Within r2SCAN+U, Na₃Co₂SbO₆ (space group C2/m) is found to have a magnitude of the spin contribution to the cobalt magnetic moment in the presence of SOC of 2.62 μB and a net spin magnetisation including spin-orbit coupling of 5.99 μB per formula unit.
Within r2SCAN meta-GGA, Ce₄AmN₅ (space group I4/mmm) is found to have a magnitude of the spin contribution to the cerium magnetic moment in the presence of SOC of 0.53 μB, a magnitude of the spin contribution to the americium magnetic moment in the presence of SOC of 5.48 μB and a net spin magnetisation including spin-orbit coupling of 8.55 μB per formula unit.
Within r2SCAN meta-GGA, Na3Sc2NpSe6 (space group C2/m) is found to have a magnitude of the spin contribution to the neptunium magnetic moment in the presence of SOC of 3.54 μB.
Within r2SCAN+rVV10, OsTe₂Cl₁₂ (space group P1̄) is found to have a magnitude of the spin contribution to the osmium magnetic moment in the presence of SOC of 1.05 μB.
RbPuSnCl₆ (space group P312) was studied in r2SCAN+rVV10, where its magnitude of the spin contribution to the plutonium magnetic moment in the presence of SOC equals 4.54 μB and its net spin magnetisation including spin-orbit coupling equals 4.86 μB per formula unit.
LiTlPaCl₆ (space group P3̄1c) was studied in r2SCAN+rVV10, where its magnitude of the spin contribution to the protactinium magnetic moment in the presence of SOC equals 0.86 μB and its net spin magnetisation including spin-orbit coupling equals 0.93 μB per formula unit.
MnFePt₄Ga₂ (space group P4/mmm) was studied in r2SCAN meta-GGA, where its magnitude of the spin contribution to the manganese magnetic moment in the presence of SOC equals 4.00 μB, its magnitude of the spin contribution to the iron magnetic moment in the presence of SOC equals 3.32 μB, its magnitude of the spin contribution to the platinum magnetic moment in the presence of SOC equals 0.22 μB and its net spin magnetisation including spin-orbit coupling equals 8.13 μB per formula unit.
Pa2GeSbH2 (space group P-3m1) was studied in r2SCAN meta-GGA, where its magnitude of the spin contribution to the protactinium magnetic moment in the presence of SOC equals 0.25 μB.
Within r2SCAN meta-GGA, SrCuIrO₅ (space group C2/c) is found to have a magnitude of the spin contribution to the copper magnetic moment in the presence of SOC of 0.50 μB and a magnitude of the spin contribution to the iridium magnetic moment in the presence of SOC of 0.76 μB.
Within r2SCAN+rVV10, UCI (space group C2/m) is found to have a magnitude of the spin contribution to the uranium magnetic moment in the presence of SOC of 1.56 μB.
UFeB₄ (space group Pbam) was studied in r2SCAN meta-GGA, where its magnitude of the spin contribution to the uranium magnetic moment in the presence of SOC equals 0.97 μB, its magnitude of the spin contribution to the iron magnetic moment in the presence of SOC equals 1.43 μB and its net spin magnetisation including spin-orbit coupling equals 2.52 μB per formula unit.
Within r2SCAN meta-GGA, UCuGa (space group P63/mmc) is found to have a magnitude of the spin contribution to the uranium magnetic moment in the presence of SOC of 2.14 μB.
Within r2SCAN meta-GGA, EuHf(SO₄)₃ (space group R3c) is found to have a magnitude of the spin contribution to the europium magnetic moment in the presence of SOC of 6.70 μB and a net spin magnetisation including spin-orbit coupling of 6.98 μB per formula unit.
FeTiSbO₆ (space group P3̄1c) was studied in r2SCAN+U, where its magnitude of the spin contribution to the iron magnetic moment in the presence of SOC equals 4.10 μB.
Within r2SCAN meta-GGA, YbAgS₂ (space group I4₁/amd) is found to have a magnitude of the spin contribution to the ytterbium magnetic moment in the presence of SOC of 0.43 μB and a net spin magnetisation including spin-orbit coupling of 0.53 μB per formula unit.
Cs₂AlPu₃O₁₂ (space group C2/m) was studied in r2SCAN+U, where its magnitude of the spin contribution to the oxygen magnetic moment in the presence of SOC equals 0.09 μB.
BaW(PO4)2 (space group C2/m) was studied in r2SCAN+U, where its magnitude of the spin contribution to the tungsten magnetic moment in the presence of SOC equals 0.90 μB.
Within r2SCAN meta-GGA, Fe₂HfSb (space group P6₃/mmc) is found to have a magnitude of the spin contribution to the iron magnetic moment in the presence of SOC of 2.18 μB and a magnitude of the spin contribution to the hafnium magnetic moment in the presence of SOC of 0.16 μB.
Cs₂PuBr₅Cl (space group Cm) was studied in r2SCAN+U, where its magnitude of the spin contribution to the plutonium magnetic moment in the presence of SOC equals 3.73 μB.
Within r2SCAN meta-GGA, FeNiPt₄Ga₂ (space group P4/mmm) is found to have a magnitude of the spin contribution to the iron magnetic moment in the presence of SOC of 3.28 μB, a magnitude of the spin contribution to the nickel magnetic moment in the presence of SOC of 0.73 μB and a net spin magnetisation including spin-orbit coupling of 2.73 μB per formula unit.
Within r2SCAN meta-GGA, Ti₅CrIr₄ (space group P4/mmm) is found to have a magnitude of the spin contribution to the chromium magnetic moment in the presence of SOC of 1.10 μB.
SrGdAuTe₂Se (space group Cmcm) was studied in r2SCAN+rVV10, where its magnitude of the spin contribution to the gadolinium magnetic moment in the presence of SOC equals 6.97 μB.
Within r2SCAN meta-GGA, PaPuS3 (space group Pnma) is found to have a magnitude of the spin contribution to the protactinium magnetic moment in the presence of SOC of 0.91 μB, a magnitude of the spin contribution to the plutonium magnetic moment in the presence of SOC of 4.76 μB and a net spin magnetisation including spin-orbit coupling of 6.59 μB per formula unit.
Ag2Cr3TaS8 (space group P2/m) was studied in r2SCAN meta-GGA, where its magnitude of the spin contribution to the chromium magnetic moment in the presence of SOC equals 2.71 μB.
SrFe₂Sn₂ (space group Pmmn) was studied in r2SCAN meta-GGA, where its magnitude of the spin contribution to the iron magnetic moment in the presence of SOC equals 2.98 μB.
Rb₂Np₃IrO₁₂ (space group P1) was studied in r2SCAN+U, where its magnitude of the spin contribution to the neptunium magnetic moment in the presence of SOC equals 0.94 μB and its net spin magnetisation including spin-orbit coupling equals 0.11 μB per formula unit.
Within r2SCAN meta-GGA, Pd₇Pt₃ (space group C2/m) is found to have a magnitude of the spin contribution to the palladium magnetic moment in the presence of SOC of 0.19 μB, a magnitude of the spin contribution to the platinum magnetic moment in the presence of SOC of 0.21 μB and a net spin magnetisation including spin-orbit coupling of 1.86 μB per formula unit.
Fe4Pt (space group I4/m) was studied in r2SCAN meta-GGA, where its magnitude of the spin contribution to the iron magnetic moment in the presence of SOC equals 2.95 μB, its magnitude of the spin contribution to the platinum magnetic moment in the presence of SOC equals 0.54 μB and its net spin magnetisation including spin-orbit coupling equals 11.84 μB per formula unit.
TlCo(SO4)2 (space group C2/m) was studied in r2SCAN+U, where its magnitude of the spin contribution to the cobalt magnetic moment in the presence of SOC equals 3.05 μB.
MnRhPtZn (space group F4̄3m) was studied in r2SCAN meta-GGA, where its magnitude of the spin contribution to the manganese magnetic moment in the presence of SOC equals 3.92 μB.
Within r2SCAN meta-GGA, CrFe₂Pt (space group P4/mmm) is found to have a magnitude of the spin contribution to the chromium magnetic moment in the presence of SOC of 3.20 μB, a magnitude of the spin contribution to the iron magnetic moment in the presence of SOC of 2.79 μB and a net spin magnetisation including spin-orbit coupling of 1.94 μB per formula unit.
Within r2SCAN+rVV10, CaUI₆ (space group C2/c) is found to have a magnitude of the spin contribution to the uranium magnetic moment in the presence of SOC of 1.92 μB and a net spin magnetisation including spin-orbit coupling of 1.92 μB per formula unit.